Simulation summary

aqueous acid attack by H₃O⁺ on cluster-modeled Y₂O₃ (YCl₂(H₂O)-OY(OH)₂(H₂O)) with hydrolytic Y-O bond rupture, 3 additional explicit water molecules, 1 M etchant, hydrolysis | B3LYP-D4/C-PCM (remark: this method missed its lab check; the metal has fewer neighbors than in many solids, so may react far more easily than its film; the metal may hold too few waters; ωB97M-V's barriers on metals are below measured ones; forms with a further bridge, which can be much lower, were left out) | Gibbs energy change at 25 °C on going from the structure at the foot of the ωB97M-V barrier to the one at its top: 54.7 kJ mol⁻¹
aqueous Si(SiH₃)₃-H + HF₂⁻ reaction (Si-H cleavage, Si cluster model), associative attack at 1 molar etchant, with 3 more water molecules included explicitly | B3LYP-D4/C-PCM (remark: this method missed its lab check) | Gibbs energy change at 25 °C on going from the structure at the foot of the ωB97M-V barrier to the one at its top: 99.1 kJ mol⁻¹
attack of HF(aq) that breaks the Si–N bond of SiF₃-N(SiH₃)₂ (a cluster representing silicon nitride), associative attack at 1 molar etchant, with 3 more water molecules included explicitly | B3LYP-D4/C-PCM (remark: this method missed its lab check; ωB97M-V's Si-N barriers are far below those from measured etch rates) | Gibbs energy change at 25 °C on going from the structure at the foot of the ωB97M-V barrier to the one at its top: 39.7 kJ mol⁻¹
aqueous GeCl₂(OH)-OGeH₃ + HF + H₃O⁺ reaction (Ge–O cleavage, GeO₂ cluster model), 3 extra explicit H2O, [preassociated etchant] = 1 M, associative mechanism | B3LYP-D4/C-PCM (remark: this method missed its lab check) | Gibbs energy change at 25 °C on going from the structure at the foot of the ωB97M-V barrier to the one at its top: 37.3 kJ mol⁻¹
the aqueous cleavage of the Si-N bond of Si(OH)2-NH in the ring Si(OH)2NH(SiH2NH)3 (a cluster model of silicon nitride) by HF2⁻, 3 further explicit waters, etchant at 1 mol/L, associative path | B3LYP-D4/C-PCM (remark: this method missed its lab check; ωB97M-V's Si-N barriers are far below those from measured etch rates) | Gibbs energy change at 25 °C on going from the structure at the foot of the ωB97M-V barrier to the one at its top: 62.3 kJ mol⁻¹
the aqueous cleavage of the Si-N bond of Si(NH2)(OH)2-NHSiH3 (a cluster model of silicon nitride) by acid hydrolysis with H3O⁺, 3 further explicit waters, etchant at 1 mol/L, associative path | B3LYP-D4/C-PCM (remark: this method missed its lab check; ωB97M-V's Si-N barriers are far below those from measured etch rates) | Gibbs energy change at 25 °C on going from the structure at the foot of the ωB97M-V barrier to the one at its top: 37.9 kJ mol⁻¹
Si–O bond cleavage in Si(OH)₃-OZr(OH)₃ (zirconium silicate cluster model) by HF in aqueous solution, associative attack at 1 molar etchant, with 3 more water molecules included explicitly | B3LYP-D4/C-PCM (remark: this method missed its lab check; the metal has fewer neighbors than in many solids, so may react far more easily than its film; the metal may hold too few waters; forms with a further bridge, which can be much lower, were left out) | Gibbs energy change at 25 °C on going from the structure at the foot of the ωB97M-V barrier to the one at its top: 80.8 kJ mol⁻¹
the aqueous cleavage of the Si-C bond of Si(OH)3-CH2NH2 (a cluster model of a low-k film, as made or after a plasma) by F⁻, 3 further explicit waters, etchant at 1 mol/L, associative path | B3LYP-D4/C-PCM (remark: this method missed its lab check) | Gibbs energy change at 25 °C on going from the structure at the foot of the ωB97M-V barrier to the one at its top: 121.6 kJ mol⁻¹
NH₃-promoted aqueous-phase hydrolysis of the Si-O linkage in the Si(OH)₂F-OSi(OH)₃ cluster representing SiO₂, associative attack at 1 molar etchant, with 3 more water molecules included explicitly | B3LYP-D4/C-PCM (remark: this method missed its lab check) | Gibbs energy change at 25 °C on going from the structure at the foot of the ωB97M-V barrier to the one at its top: 54.9 kJ mol⁻¹
aqueous cleavage of the Si-O bond of Si((CH2)3NH2)(OH)2-OSiH3 (a cluster model of a low-k film or a silane's monolayer) by F⁻, associative attack at 1 molar etchant, with 3 more water molecules included explicitly | B3LYP-D4/C-PCM (remark: this method missed its lab check) | Gibbs energy change at 25 °C on going from the structure at the foot of the ωB97M-V barrier to the one at its top: 93.2 kJ mol⁻¹
OH⁻ attack on SiH₃–OSiH₃ (molecular model of HSQ) in water with cleavage of the Si–O bond, associative attack at 1 molar etchant, with 3 more water molecules included explicitly | B3LYP-D4/C-PCM (remark: this method missed its lab check; rough, as its top isn't a saddle) | Gibbs energy change at 25 °C on going from the structure at the foot of the ωB97M-V barrier to the one at its top: 36.2 kJ mol⁻¹
Sn-O bond breaking by H2O in the water-solvated Sn(OH)₂F-OSn(OH)₃ cluster model of SnO₂, hydrolytic cleavage in neat water with 3 additional explicit waters | B3LYP-D4/C-PCM (remark: this method missed its lab check; the metal has fewer neighbors than in many solids, so may react far more easily than its film; the metal may hold too few waters; ωB97M-V's barriers on metals are below measured ones; forms with a further bridge, which can be much lower, were left out) | Gibbs energy change at 25 °C on going from the structure at the foot of the ωB97M-V barrier to the one at its top: 41.6 kJ mol⁻¹
H₃PO₄-mediated water attack that cleaves the Si–O bond of Si(CH₃)₂(OH)-OSiH₃ (a molecular model of a low-κ organosilicate) in aqueous solution, associative attack at 1 molar etchant, with 3 more water molecules included explicitly | B3LYP-D4/C-PCM (remark: this method missed its lab check) | Gibbs energy change at 25 °C on going from the structure at the foot of the ωB97M-V barrier to the one at its top: 100.1 kJ mol⁻¹
the aqueous cleavage of the Al-N bond of Al(OH)2(H2O)-NHAl(OH)2(H2O) (a cluster model of AlN) by water (helped by NH3), 3 further explicit waters, etchant at 1 mol/L, hydrolysis | B3LYP-D4/C-PCM (remark: this method missed its lab check; the metal has fewer neighbors than in many solids, so may react far more easily than its film; the metal may hold too few waters; ωB97M-V's barriers on metals are below measured ones; forms with a further bridge, which can be much lower, were left out) | Gibbs energy change at 25 °C on going from the structure at the foot of the ωB97M-V barrier to the one at its top: 63.4 kJ mol⁻¹
the aqueous cleavage of the In-O bond of In(OH)2(H2O)-OSn(OH)3 (a cluster model of an oxide of In, Ga, Zn or Sn, such as IGZO or ITO) by HF, 3 further explicit waters, etchant at 1 mol/L, a path on which the metal first binds the new group | B3LYP-D4/C-PCM (remark: this method missed its lab check; the metal has fewer neighbors than in many solids, so may react far more easily than its film; the metal may hold too few waters; ωB97M-V's barriers on metals are below measured ones; forms with a further bridge, which can be much lower, were left out) | Gibbs energy change at 25 °C on going from the structure at the foot of the ωB97M-V barrier to the one at its top: 46.2 kJ mol⁻¹
the aqueous cleavage of the Ge-Si bond of Ge(SiH3)(OH)2-SiH3 (a cluster model of SiGe) by F⁻, no further explicit waters, etchant at 1 mol/L, associative path | B3LYP-D4/C-PCM (remark: this method missed its lab check; with so few waters the separated reactants lie too high, so the etchant seems too reactive; ωB97M-V's barriers for Ge and SiGe are far above those from measured etch rates) | Gibbs energy change at 25 °C on going from the structure at the foot of the ωB97M-V barrier to the one at its top: 85.0 kJ mol⁻¹